Q: What does PBEsol give for BaCaCoWO6 [F-43m] (remark: doubtful: the cell and its end members may not have kept one structure)?
A: The enthalpy of mixing ΔH_mix from the Fm-3m end members Ba2CoWO6 and Ca2CoWO6 is 14.88 meV per atom.